DFT results

1. zinc uranate (Imma): DFT-r2SCAN formation energy from the elements -2.71 eV atom⁻¹
2. Mn1 V2 (P-3m1): DFT-r2SCAN formation energy from the elements -0.08 eV atom⁻¹
3. K2Cu2TiS4 (P42/mcm): DFT-r2SCAN formation energy from the elements -1.24 eV atom⁻¹
4. Ca1 Cl4 Cs2 (I4/mmm): DFT-r2SCAN formation energy from the elements -2.52 eV atom⁻¹
5. MgSiAs2 (Pmc21): DFT-r2SCAN formation energy from the elements -0.37 eV atom⁻¹
6. HfNi14Al (P4/mmm): DFT-r2SCAN formation energy from the elements -0.17 eV atom⁻¹
7. Al3 Fe5 Mn1 Ti1 W2 (I-4m2): DFT-r2SCAN formation energy from the elements -0.19 eV atom⁻¹
8. Cl1 Nb1 O9 Ti1 V2 (P4/n): r2SCAN+U+rVV10 formation energy from the elements -2.57 eV atom⁻¹
9. Hf3 Ru8 Sn2 Ti3 (Pm-3m): r2SCAN+rVV10 formation energy from the elements -0.74 eV atom⁻¹
10. N1 Sc3 Zr2 (P63/mmc): DFT-r2SCAN formation energy from the elements -0.68 eV atom⁻¹
11. Hg11 S8 Tc1 Te4 (P1): r2SCAN+rVV10 formation energy from the elements -0.11 eV atom⁻¹
12. B2 Na1 O6 Ta1 (R-3): r2SCAN+rVV10 formation energy from the elements -2.77 eV atom⁻¹